When an O atom (bonded to 2 Ga and 1 Zn; 3.99 Å from the defect) at an O vacancy holding two H (charge +2; as one H on metal and a hydroxyl; the missing O was bonded to 2 Ga and 1 Zn; nearest metals Ga at 1.9 Å, Ga at 1.9 Å, Ga at 2.9 Å, Zn at 3.0 Å and Zn at 3.3 Å) in amorphous gallium zinc oxide with an atomic Ga:Zn ratio of 1:2 is calculated with DFT (r2SCAN) (remark: such values missed their lab check; a learned potential made the glass; the sign means little, as η is near 1), the ¹⁷O quadrupole coupling C_Q (eQV_zz/h) is 4.78 MHz and the quadrupolar asymmetry is 0.97.
We ran LAK on r2SCAN geometries on an O atom (bonded to 2 In and 1 Ga; 2.78 Å from the defect) at an O vacancy holding one H (charge -1; as H on metal; the missing O was bonded to 2 In and 1 Ga; nearest metals In at 1.6 Å, Ga at 1.8 Å, In at 2.5 Å, Ga at 3.1 Å and Ga at 3.3 Å) in amorphous indium gallium oxide with an atomic In:Ga ratio of 1:2 (remark: such values missed their lab check; a learned potential made the glass; metals trap two of the electrons, and in HSE06 such forms are almost never as stable as charge +1) and found that its ¹⁷O quadrupole coupling C_Q (eQV_zz/h) is 4.16 MHz.
When an O atom (bonded to 3 In and 1 Zn; 2.59 Å from the defect) at an O vacancy (charge 0; the missing O was bonded to 4 In; nearest metals In at 1.5 Å, In at 1.9 Å, In at 2.4 Å, In at 2.6 Å and In at 3.7 Å) in amorphous In-Ga-Zn oxide (In:Ga:Zn = 10:1:1) is calculated with LAK on r2SCAN geometries (remark: such values missed their lab check; a learned potential made the glass; includes a lasting rearrangement of the glass), the ¹⁷O quadrupole coupling C_Q (eQV_zz/h) is -2.58 MHz.
When an O atom (bonded to 1 In and 3 Zn; 2.54 Å from the defect) at interstitial H (charge -1; as a hydroxyl; nearest metals Zn at 2.4 Å, In at 2.5 Å, Zn at 2.6 Å, In at 2.7 Å and Zn at 2.7 Å) in amorphous In-Zn oxide (In:Zn = 1:2) is calculated with DFT (r2SCAN) (remark: such values missed their lab check; a learned potential made the glass; it may ionize in a larger cell; metals trap two of the electrons, and in HSE06 such forms are almost never as stable as charge +1), the ¹⁷O quadrupole coupling C_Q (eQV_zz/h) is 2.22 MHz and the quadrupolar asymmetry is 0.26.
When an O atom (bonded to 3 In and 1 Zn; 3.69 Å from the defect) at interstitial H (charge +1; as a hydroxyl; nearest metals Ga at 2.3 Å, In at 2.5 Å, Ga at 2.8 Å, In at 2.9 Å and Zn at 3.0 Å) in amorphous In-Ga-Zn oxide (In:Ga:Zn = 5:1:3) is calculated with HSE06 on r2SCAN geometries (remark: such values missed their lab check; a learned potential made the glass; includes a lasting rearrangement of the glass), the ¹⁷O quadrupole coupling C_Q (eQV_zz/h) is 2.69 MHz.
We ran DFT (r2SCAN) on an O atom (bonded to 3 Ga; 2.60 Å from the defect) at an O vacancy with one H 2.1 Å away (charge -1; as H on metal; the missing O was bonded to 3 Ga; the metals nearest to the vacant site are Ga at 1.4 Å, Ga at 1.6 Å, Ga at 2.2 Å, Ga at 3.2 Å and Ga at 3.6 Å) in Ga₂O₃ in the amorphous phase (remark: such values missed their lab check; a learned potential made the glass; metals trap two of the electrons) and found that its ¹⁷O quadrupole coupling C_Q (eQV_zz/h) is 6.52 MHz and its quadrupolar asymmetry is 0.34.
When an O atom (bonded to 3 In and 1 Ga; 3.56 Å from the defect) at an O vacancy with one H 2.6 Å away (charge -1; as H on metal; the missing O was bonded to 1 In, 1 Ga and 1 Zn; the metals nearest to the vacant site are In at 1.5 Å, Ga at 1.6 Å, Ga at 2.6 Å, Ga at 3.5 Å and Ga at 3.6 Å) in InGaZnO₄ in the amorphous phase is calculated with HSE06 on r2SCAN geometries (remark: such values missed their lab check; a learned potential made the glass; the structure isn't a minimum in HSE06; metals trap two of the electrons, and in HSE06 such forms are almost never as stable as charge +1), the ¹⁷O quadrupole coupling C_Q (eQV_zz/h) is -2.39 MHz.
We ran LAK on r2SCAN geometries on an O atom (bonded to 3 Ga; 3.04 Å from the defect) at an O vacancy with two H 2.7 and 4.2 Å away (charge +2; as one H on metal and a hydroxyl; the missing O was bonded to 3 Ga; the metals nearest to the vacant site are Ga at 2.0 Å, Ga at 2.1 Å, Ga at 2.4 Å, Ga at 2.8 Å and Ga at 3.4 Å) in amorphous gallium zinc oxide with an atomic Ga:Zn ratio of 5:1 (remark: such values missed their lab check; a learned potential made the glass) and found that its ¹⁷O quadrupole coupling C_Q (eQV_zz/h) is 5.88 MHz.
When an O atom (neighbours Ga at 1.84 Å (which has 4 O), Ga at 1.89 Å (4 O), Ga at 2.15 Å (3 O); 3.27 Å from the defect) at an O vacancy holding one H (charge -1; as H on metal; the missing O was bonded to 1 In and 2 Ga; nearest metals In at 1.7 Å, Ga at 1.9 Å, Ga at 1.9 Å, Ga at 3.2 Å and Ga at 3.6 Å) in a-InGaZnO (In:Ga:Zn = 1:4:1) is calculated with LAK on r2SCAN geometries (remark: such values missed their lab check; a learned potential made the glass; metals trap two of the electrons, and in HSE06 such forms are almost never as stable as charge +1), the ¹⁷O quadrupole coupling C_Q (eQV_zz/h) is 4.71 MHz and the quadrupolar asymmetry is 0.65.
When an O atom (bonded to 2 In, 1 Ga and 1 Zn; 2.56 Å from the defect) at an O vacancy (charge +2; the missing O was bonded to 2 In and 1 Ga; nearest metals Ga at 2.3 Å, In at 2.5 Å, In at 2.6 Å, Zn at 2.9 Å and In at 3.1 Å) in a-InGaZnO (In:Ga:Zn = 3:2:1) is calculated with HSE06 on r2SCAN geometries (remark: such values missed their lab check; a learned potential made the glass), the ¹⁷O quadrupole coupling C_Q (eQV_zz/h) is -1.72 MHz.
When an O atom (bonded to 2 In and 1 Ga; 3.63 Å from the defect) at an O vacancy holding two H (charge +2; as one H on metal and a hydroxyl; the missing O was bonded to 3 In and 1 Ga; nearest metals Ga at 2.0 Å, In at 2.1 Å, In at 2.2 Å, In at 2.4 Å and In at 3.6 Å) in amorphous indium gallium oxide with an atomic In:Ga ratio of 3:1 is calculated with HSE06 on r2SCAN geometries (remark: such values missed their lab check; a learned potential made the glass), the ¹⁷O quadrupole coupling C_Q (eQV_zz/h) is 6.15 MHz.
When an O atom (bonded to 1 In and 2 Ga at 1.83 to 2.13 Å) (the lower in coupling of 2 such) in a-InGaZnO (In:Ga:Zn = 2:3:1) (quenched, defect-free, sample ID 7) is calculated with LAK on r2SCAN geometries (remark: such values missed their lab check; a learned potential made the glass), the ¹⁷O quadrupole coupling C_Q (eQV_zz/h) is 4.24 MHz.
We ran HSE06 on r2SCAN geometries on an O atom (bonded to 1 Ga and 2 Zn; 3.59 Å from the defect) at an O vacancy with one H 2.8 Å away (charge -1; as H on metal; the missing O was bonded to 2 Ga and 1 Zn; the metals nearest to the vacant site are Ga at 1.5 Å, Zn at 1.9 Å, Ga at 2.1 Å, Zn at 3.3 Å and Ga at 3.4 Å) in amorphous gallium zinc oxide with an atomic Ga:Zn ratio of 1:1 (remark: such values missed their lab check; a learned potential made the glass; metals trap two of the electrons) and found that its ¹⁷O quadrupole coupling C_Q (eQV_zz/h) is 5.32 MHz.
We ran DFT (r2SCAN) on an O atom (bonded to 1 In and 3 Zn; 3.37 Å from the defect) at an O vacancy (charge +2; the missing O was bonded to 1 In and 2 Zn; nearest metals Zn at 2.2 Å, In at 2.2 Å, Zn at 2.2 Å, Zn at 2.5 Å and Zn at 2.8 Å) in amorphous indium zinc oxide with an atomic In:Zn ratio of 1:3 (remark: such values missed their lab check; a learned potential made the glass) and found that its ¹⁷O quadrupole coupling C_Q (eQV_zz/h) is -1.69 MHz and its quadrupolar asymmetry is 0.88.
When an O atom (bonded to 2 In and 1 Zn; 2.67 Å from the defect) at interstitial H (charge +1; as a hydroxyl; nearest metals Zn at 2.4 Å, In at 2.5 Å, Zn at 2.7 Å, In at 2.7 Å and Ga at 3.0 Å) in amorphous In-Ga-Zn oxide (In:Ga:Zn = 2:1:3) is calculated with DFT (r2SCAN) (remark: such values missed their lab check; a learned potential made the glass; includes a lasting rearrangement of the glass), the ¹⁷O quadrupole coupling C_Q (eQV_zz/h) is 4.91 MHz and the quadrupolar asymmetry is 0.59.
We ran LAK on r2SCAN geometries on an O atom (bonded to 1 Ga and 2 Zn; 1.56 Å from the defect) at interstitial H (charge -1; as a hydroxyl; nearest metals Zn at 2.3 Å, Zn at 2.4 Å, Ga at 2.6 Å, Zn at 2.6 Å and In at 3.0 Å) in a-InGaZnO (In:Ga:Zn = 1:3:6) (remark: such values missed their lab check; a learned potential made the glass; metals trap two of the electrons, and in HSE06 such forms are almost never as stable as charge +1; includes a lasting rearrangement of the glass) and found that its ¹⁷O quadrupole coupling C_Q (eQV_zz/h) is 3.48 MHz.